With GGA-PBEsol, we obtain for Ga2WTi2 [P4/mbm, No. 127] a calculated VBM–CBM gap of 0.0 eV.
With PBEsol+DMFT, we obtain for AlCu3Ni [Cm, No. 8] a calculated VBM–CBM gap of 0.0 eV.
Calculations on Ti3Hf5C2N4 [P1, No. 1] with r²SCAN yield a calculated VBM–CBM gap of 0.0 eV.
With HSE, we obtain for the Cd4MgSe2Te3(010) surface [Cm, No. 8] (6.7 Å thick) a calculated VBM–CBM gap of 2.4 eV.